Al(C<sub>2</sub>H<sub>7</sub>N)H<sub>3</sub>(s) (C<sub>2</sub>H<sub>7</sub>N = CNC in SMILES notation), molecular crystal, space group P21/c, 4 formula units per primitive cell / rev-vdW-DF2 / mean r(Al–N) 2.054 angstrom / shortest intermolecular H···H distance 1.67 angstrom / smallest intermolecular N–H separation 2.69 angstrom / smallest intermolecular C–H separation 3.06 angstrom / shortest intermolecular Al···Al distance 2.84 angstrom